We ran rev-vdW-DF2 on Ni3GeO4 (space group Cm) (-2% uniaxial strain along [001]) and found that its longest distance from O to its first shell of neighbours is 2.393 Å and its mean transverse strain is 0.706 %.
When Nb₂ZrMoO₈ (niobium zirconium molybdenum oxide) (space group #25) is calculated with DFT-PBEsol, the longest distance from O to its first shell of neighbours is 2.596 Å.
We ran DFT-PBEsol on VTa₂NbO₈ (vanadium tantalum niobium oxide) (space group #35) and found that its longest distance from O to its first shell of neighbours is 2.107 Å.
We ran DFT-PBE on O6 Si2 Sn1 (space group #21) (under biaxial strain of +3% in the (100) plane) and found that its longest distance from O to its first shell of neighbours is 1.638 Å and its strain normal to the (100) plane is -2.611 %.
When monoclinic InGaO₃ (at a pressure of 10 GPa) is calculated with DFT-PBE, the longest distance from O to its first shell of neighbours is 1.868 Å and the change in volume is -6.582 %.
When BaSrCuO₃ (barium strontium copper oxide) (space group #44) (under biaxial strain of -1% in the (001) plane) is calculated with DFT-PBE, the longest distance from O to its first shell of neighbours is 2.030 Å and the strain normal to the (001) plane is 0.746 %.
When ordered Ge₀.₅Si₀.₅O₂ (space group #5) (under biaxial strain of +3% in the (010) plane) is calculated with DFT-PBE, the longest distance from O to its first shell of neighbours is 1.774 Å and the strain normal to the (010) plane is -0.300 %.
When Ta₃VO₁₀ (tantalum vanadium oxide) (space group #6) (at a pressure of 8 GPa) is calculated with DFT-PBEsol, the longest distance from O to its first shell of neighbours is 2.146 Å and the change in volume is -4.190 %.
We ran DFT (r2SCAN) on m-HfO₂ (under biaxial strain of -1.5% in the (001) plane) and found that its longest distance from O to its first shell of neighbours is 2.258 Å and its strain normal to the (001) plane is 1.526 %.
We ran DFT-PBEsol on MgZnO2 (space group Pmn21) (-1% biaxial strain in the (001) plane) and found that its longest distance from O to its first shell of neighbours is 2.020 Å and its strain normal to the (001) plane is 1.428 %.
When TiNbO₄ (titanium niobium oxide) (space group #65) is calculated with DFT-PBE, the longest distance from O to its first shell of neighbours is 2.043 Å.
When orthorhombic NaOH is calculated with DFT-PBE, the longest distance from O to its first shell of neighbours is 0.973 Å.
We ran DFT (r2SCAN) on wolframite-type ScTaO₄ (uniaxial [001] strain of -1.5%) and found that its longest distance from O to its first shell of neighbours is 2.188 Å and its mean transverse strain is 0.467 %.
When HfWO₅ (hafnium tungsten oxide) (space group #6) (under biaxial strain of -0.75% in the (100) plane) is calculated with DFT-PBE, the longest distance from O to its first shell of neighbours is 2.184 Å and the strain normal to the (100) plane is 0.453 %.
When BiAlO₃ (bismuth aluminum oxide) (space group #25) (at a pressure of 3 GPa) is calculated with DFT-PBE, the longest distance from O to its first shell of neighbours is 2.203 Å and the change in volume is -4.112 %.
When Ba₂ZrTiO₆ (barium zirconium titanium oxide) (space group #38) is calculated with DFT (LDA), the longest distance from O to its first shell of neighbours is 2.101 Å.
When LaLuTa₂O₈ (lanthanum lutetium tantalum oxide) (space group #5) (under biaxial strain of +2% in the (001) plane) is calculated with DFT-PBE, the longest distance from O to its first shell of neighbours is 1.944 Å and the strain normal to the (001) plane is -1.792 %.
When Ba3Ti2SnO9 (space group Cmmm) (-1% biaxial strain in the (001) plane) is calculated with DFT-PBE, the longest distance from O to its first shell of neighbours is 2.087 Å and the strain normal to the (001) plane is 0.740 %.
We ran DFT-PBE on TiVO₄ (titanium vanadium oxide) (space group #65) (under biaxial strain of -0.75% in the (100) plane) and found that its longest distance from O to its first shell of neighbours is 2.002 Å and its strain normal to the (100) plane is 0.256 %.
We ran DFT-PBE on Rb₂PbO₃ (rubidium lead oxide) (space group #36) and found that its longest distance from O to its first shell of neighbours is 2.230 Å.
We ran DFT (r2SCAN) on HfW2TiO8 (space group Pmmm) (-2.4% biaxial strain in the (010) plane) and found that its longest distance from O to its first shell of neighbours is 2.024 Å and its strain normal to the (010) plane is 1.026 %.
When As3 H2 Na1 O9 (space group #2) (under biaxial strain of -0.5% in the (001) plane) is calculated with DFT-PBEsol, the longest distance from O to its first shell of neighbours is 1.860 Å and the strain normal to the (001) plane is 0.431 %.
We ran DFT-PBE on ZrSi2O6 (space group C222) (+1.5% biaxial strain in the (010) plane) and found that its longest distance from O to its first shell of neighbours is 1.637 Å and its strain normal to the (010) plane is -1.818 %.
We ran DFT-PBEsol on HfZr₂TiO₈ (hafnium zirconium titanium oxide) (space group #25) and found that its longest distance from O to its first shell of neighbours is 2.608 Å.
We ran DFT (r2SCAN) on Ba1 Hf1 O6 Sr1 Zr1 (space group #10) (at a pressure of 6 GPa) and found that its longest distance from O to its first shell of neighbours is 2.085 Å and its change in volume is -3.440 %.
We ran DFT (LDA) on In₂GaAlO₆ (indium gallium aluminum oxide) (space group #8) (uniaxial [010] strain of +2.25%) and found that its longest distance from O to its first shell of neighbours is 2.175 Å and its mean transverse strain is -0.356 %.
When CdSnO3 (space group C2/m) (-2.4% biaxial strain in the (100) plane) is calculated with DFT-PBEsol, the longest distance from O to its first shell of neighbours is 2.365 Å and the strain normal to the (100) plane is 2.091 %.
We ran DFT-PBEsol on SiO2 (space group P1) (+1% biaxial strain in the (001) plane) and found that its longest distance from O to its first shell of neighbours is 1.647 Å and its strain normal to the (001) plane is -1.001 %.
We ran DFT-PBEsol on SnWO5 (space group Pm) (+1.6% biaxial strain in the (001) plane) and found that its longest distance from O to its first shell of neighbours is 2.146 Å and its strain normal to the (001) plane is -0.355 %.
When ZnCdSn4O6 (space group Cm) (-0.75% biaxial strain in the (010) plane) is calculated with DFT-PBE, the longest distance from O to its first shell of neighbours is 2.333 Å and the strain normal to the (010) plane is 0.144 %.
We ran DFT-PBEsol on BaSrZr₂O₆ (barium strontium zirconium oxide) (space group #38) and found that its longest distance from O to its first shell of neighbours is 2.106 Å.
When Nb₂WVO₈ (niobium tungsten vanadium oxide) (space group #12) (under biaxial strain of +1.6% in the (100) plane) is calculated with DFT-PBE (remark: not the ground state), the longest distance from O to its first shell of neighbours is 2.075 Å and the strain normal to the (100) plane is -1.943 %.